formula & case & functional & remark & result \\
\hline
amorphous HfO$_2$ with 6.7×10¹⁴ OH/cm² & reaction O-[C3H9Si]* + Hf(NMe2)4 → O-Hf(NMe2)3* + [C3H9Si]NMe2 (Hf(NMe2)4 = tetrakis(dimethylamido)hafnium) at a full inhibitor layer of methoxytrimethylsilane (bound by SiMe3(OMe) + H* → SiC3H9* + CH4O; 2.5 per nm²), less one molecule per cell,, 10 Pa gas pressure, 1.19 nm² cell & transition-state theory on optB88-vdW//r2SCAN+rVV10 & not checked against measurements; one patch of a glass that a learned potential made; with estimated vibrations & log10(net TOF / s⁻¹) at 150 °C, without competing reactions -11.9; log10(net TOF / s⁻¹) at 250 °C, without competing reactions -11.1; log10(net TOF / s⁻¹) at 350 °C, without competing reactions -10.6 \\
bare Ru(0001) & reaction AlMe2(OiPr) → AlMe(OiPr)* + Me* (AlMe2(OiPr) = isopropoxodimethylaluminium) at a full inhibitor layer of acetic acid (bound by AcOH → C2H3O2* + ½ H2; 7.6 per nm²), less one molecule per cell,, 1.57 nm² cell, gas at 10 Pa & transition-state theory on optB88-vdW//r2SCAN+rVV10 & not checked against measurements; from a constrained structure, not a true saddle; the product can fall back, so it assumes a further step that takes 1 s; with estimated vibrations & log10(net TOF / s⁻¹) at 150 °C, without competing reactions -3.1; log10(net TOF / s⁻¹) at 250 °C, without competing reactions -3.0; log10(net TOF / s⁻¹) at 350 °C, without competing reactions -2.9 \\
amorphous Si3N4 with 4.3 NH2 and 4.3 NH per nm² & reaction NH2* + BuSH → SBu* + NH3 (BuSH = butanethiol), 1.16 nm² cell, gas at 10 Pa & transition-state theory on ωB97M-V//r2SCAN+rVV10 & r2SCAN+rVV10 missed its lab check on sticking probabilities; its edge-sharing tetrahedra may be unusually reactive; one patch of a glass that a learned potential made; the slab has a lower form & log10(net TOF / s⁻¹) at 150 °C, without competing reactions -6.8; log10(net TOF / s⁻¹) at 250 °C, without competing reactions -5.8; log10(net TOF / s⁻¹) at 350 °C, without competing reactions -5.1; log10(net TOF / s⁻¹) at 450 °C, without competing reactions -4.6 \\
TiN(111):NH (one NH in each N site of the next layer to grow) & reaction N-H* + Hf(NMe2)4 → N-Hf(NMe2)3* + HNMe2 (Hf(NMe2)4 = tetrakis(dimethylamido)hafnium), 10 Pa gas pressure, 0.93 nm² cell & transition-state theory on r2SCAN+rVV10 & this method missed its lab check on sticking probabilities; crowded by its periodic images; includes a surface proton's move & log10(net TOF / s⁻¹) at 150 °C, without competing reactions -3.1; log10(net TOF / s⁻¹) at 250 °C, without competing reactions -3.5; log10(net TOF / s⁻¹) at 350 °C, without competing reactions -3.7; log10(net TOF / s⁻¹) at 450 °C, without competing reactions -3.8 \\
amorphous Ta$_2$O$_5$ with 4.7×10¹⁴ OH/cm² & reaction O-H* + MoO2Cl2 → O-MoO2Cl* + HCl at a full inhibitor layer of (dimethylamino)trimethylsilane (bound by SiMe3(NMe2) + H* → SiC3H9* + C2H7N; 3.9 per nm²), less one molecule per cell,, 10 Pa gas pressure, 1.27 nm² cell & transition-state theory on r2SCAN+rVV10 & not checked against measurements; one patch of a glass that a learned potential made; the slab has a lower form; with estimated vibrations & log10(net TOF / s⁻¹) at 250 °C, without competing reactions -0.4; log10(net TOF / s⁻¹) at 400 °C, without competing reactions -0.4; log10(net TOF / s⁻¹) at 550 °C, without competing reactions -0.4 \\
amorphous Al2O3 with 7.2 OH per nm² & reaction [C4H10O3P]* + Ru(tmm)(CO)3 → [C4H10O3P]Ru(tmm)(CO)2* + CO (Ru(tmm)(CO)3 = tricarbonyl(trimethylenemethane)ruthenium) at a full inhibitor layer of butylphosphonic acid (bound by BuPO3H2 + OH* → PC4H10O3* + H2O; 5.4 per nm²), 1.11 nm² cell, gas at 10 Pa & transition-state theory on r2SCAN+rVV10 & not checked against measurements; from a constrained structure, not a true saddle; one patch of a glass that a learned potential made; the final products' energy is unknown; the reference layer relaxed to a lower form; the slab has a lower form; with estimated vibrations & log10(net TOF / s⁻¹) at 150 °C, without competing reactions -40.4; log10(net TOF / s⁻¹) at 250 °C, without competing reactions -33.0; log10(net TOF / s⁻¹) at 350 °C, without competing reactions -28.0 \\
amorphous SiO$_2$ with 4.1×10¹⁴ OH/cm² & reaction O-H* + MoCl5 → O-MoCl4* + HCl at a full inhibitor layer of butylphosphonic acid (bound by BuPO3H2 + OH* → PC4H10O3* + H2O; 3.4 per nm²), 10 Pa gas pressure, 1.45 nm² cell & transition-state theory on optB88-vdW//r2SCAN+rVV10 & not checked against measurements; a higher saddle may lie on the way; from a constrained structure, not a true saddle; one patch of a glass that a learned potential made; the slab has a lower form; with estimated vibrations & log10(net TOF / s⁻¹) at 250 °C, without competing reactions -21.6; log10(net TOF / s⁻¹) at 400 °C, without competing reactions -16.9; log10(net TOF / s⁻¹) at 550 °C, without competing reactions -13.9 \\
bare Co(0001) & reaction MoCp2H2 → MoH(C5H5)2* + H* (MoCp2H2 = bis(cyclopentadienyl)dihydridomolybdenum), 0.84 nm² cell, gas at 10 Pa & transition-state theory on r2SCAN+rVV10 & this method missed its lab check on sticking probabilities; assumes that the H is carried off; crowded by its periodic images; the adsorbed molecule has a nearly broken bond & log10(net TOF / s⁻¹) at 150 °C, without competing reactions 4.2; log10(net TOF / s⁻¹) at 250 °C, without competing reactions 4.2; log10(net TOF / s⁻¹) at 350 °C, without competing reactions 4.1; log10(net TOF / s⁻¹) at 450 °C, without competing reactions 4.1 \\
pristine Mo(110) & reaction MoO2Cl2 → MoO2Cl* + Cl* at a full inhibitor layer of N,N-dimethylaniline (bound by PhNMe2 → C8H10N* + ½ H2; 2.0 per nm²), less one molecule per cell,, 10 Pa gas pressure, 1.54 nm² cell & transition-state theory on optB88-vdW//r2SCAN+rVV10 & not checked against measurements; a lower path may exist; from a constrained structure, not a true saddle; its electronic state is in doubt; the top may be a constrained point on the way into the layer; with estimated vibrations & log10(net TOF / s⁻¹) at 250 °C, without competing reactions -19.1; log10(net TOF / s⁻¹) at 400 °C, without competing reactions -11.8; log10(net TOF / s⁻¹) at 550 °C, without competing reactions -7.1 \\
bare Pt(111) & reaction Ru(tmm)(CO)3 → C7H5O3Ru* + H* (by C-H scission; Ru(tmm)(CO)3 = tricarbonyl(trimethylenemethane)ruthenium) at a full inhibitor layer of ethanol (bound by EtOH → C2H5O* + ½ H2; 4.2 per nm²), 1.67 nm² cell, gas at 10 Pa & transition-state theory on rev-vdW-DF2//r2SCAN+rVV10 & not checked against measurements; assumes that the H is carried off; the reference layer relaxed to a lower form; with estimated vibrations & log10(net TOF / s⁻¹) at 150 °C, without competing reactions -20.4; log10(net TOF / s⁻¹) at 250 °C, without competing reactions -16.9; log10(net TOF / s⁻¹) at 350 °C, without competing reactions -14.4 \\
pristine W(110) & reaction [CH2O]* + Mo(PhEt)2 → [CH2O]Mo(PhEt)* + PhEt (Mo(PhEt)2 = bis(ethylbenzene)molybdenum) at a full inhibitor layer of trimethoxy(propyl)silane (bound by Si(nPr)(OMe)3 → SiC5H13O2* + CH2O* + ½ H2; 2.0 per nm²), 10 Pa gas pressure, 1.48 nm² cell & transition-state theory on r2SCAN+rVV10 & not checked against measurements; from a constrained structure, not a true saddle; the true top may be higher; with estimated vibrations & log10(net TOF / s⁻¹) at 150 °C, without competing reactions -18.6; log10(net TOF / s⁻¹) at 250 °C, without competing reactions -15.6; log10(net TOF / s⁻¹) at 350 °C, without competing reactions -13.6 \\
Si(100)-(2×1):Cl with one Cl per dimer atom & reaction Cl* + Si2H6 → H* + SiH2(SiH3)Cl, 10 Pa gas pressure, 1.18 nm² cell & transition-state theory on r2SCAN+rVV10 & this method missed its lab check on sticking probabilities; a lower, reacted state exists & log10(net TOF / s⁻¹) at 150 °C, without competing reactions -16.3; log10(net TOF / s⁻¹) at 250 °C, without competing reactions -13.1; log10(net TOF / s⁻¹) at 350 °C, without competing reactions -10.9; log10(net TOF / s⁻¹) at 450 °C, without competing reactions -9.2 \\
Cu$_2$O(100) with 5.6×10¹⁴ cm⁻² bridging OH (copper native oxide model) & reaction [C4H9O3P]H* + MoCl5 → [C4H9O3P]MoCl4* + HCl at a full inhibitor layer of butylphosphonic acid (bound by BuPO3H2 + OH* → PC4H10O3* + H2O; 5.6 per nm²), 10 Pa gas pressure, 1.43 nm² cell & transition-state theory on HSE06-D3(BJ)//r2SCAN+rVV10 & not checked against measurements; from a constrained structure, not a true saddle; its electronic state is in doubt; the adsorbed precursor is ionized, so this holds only at about one per cell; the final products' energy is unknown; with estimated vibrations & log10(net TOF / s⁻¹) at 250 °C, without competing reactions -40.9; log10(net TOF / s⁻¹) at 400 °C, without competing reactions -31.7; log10(net TOF / s⁻¹) at 550 °C, without competing reactions -25.8 \\
amorphous InGaZnO$_4$ with 6.9×10¹⁴ OH/cm² & reaction MoO2Cl2 → MoO2Cl* + Cl* at a full inhibitor layer of butanethiol (bound by BuSH + OH* → C4H9S* + H2O; 5.2 per nm²), less one molecule per cell,, 10 Pa gas pressure, 1.16 nm² cell & transition-state theory on rev-vdW-DF2//r2SCAN+rVV10 & not checked against measurements; from a constrained structure, not a true saddle; one patch of a glass that a learned potential made; the product can fall back, so it assumes a further step that takes 1 s; the slab has a lower form; the top may be a constrained point on the way into the layer; with estimated vibrations & log10(net TOF / s⁻¹) at 250 °C, without competing reactions -6.4; log10(net TOF / s⁻¹) at 400 °C, without competing reactions -7.9; log10(net TOF / s⁻¹) at 550 °C, without competing reactions -8.8 \\
wurtzite-structure (B4) CoO(0001) with 5.7 bridging OH per nm², standing in for the native oxide of cobalt & reaction [C6H5N]H* + MoCl5 → [C6H5N]MoCl4* + HCl at a full inhibitor layer of aniline (bound by aniline + OH* → C6H6N* + H2O; 3.6 per nm²), 10 Pa gas pressure, 1.40 nm² cell & transition-state theory on HSE06-D3(BJ)//r2SCAN+rVV10 & not checked against measurements; from a constrained structure, not a true saddle; its electronic state is in doubt; the adsorbed precursor is ionized, so this holds only at about one per cell; the separated products may be too high; with estimated vibrations & log10(net TOF / s⁻¹) at 250 °C, without competing reactions -1.5; log10(net TOF / s⁻¹) at 400 °C, without competing reactions 1.9; log10(net TOF / s⁻¹) at 550 °C, without competing reactions 2.8 \\
pristine Cu(111) & reaction HfCp(NMe2)3 → C11H22HfN3* + H* (by C-H scission; HfCp(NMe2)3 = (cyclopentadienyl)tris(dimethylamido)hafnium) at a full inhibitor layer of butylamine (bound by BuNH2 → C4H10N* + ½ H2; 6.1 per nm²), 10 Pa gas pressure, 1.48 nm² cell & transition-state theory on optB88-vdW//r2SCAN+rVV10 & not checked against measurements; a surface atom is drawn up, over an unknown barrier; from a constrained structure, not a true saddle; the final products' energy is unknown; with estimated vibrations & log10(net TOF / s⁻¹) at 150 °C, without competing reactions -42.6; log10(net TOF / s⁻¹) at 250 °C, without competing reactions -35.0; log10(net TOF / s⁻¹) at 350 °C, without competing reactions -29.7 \\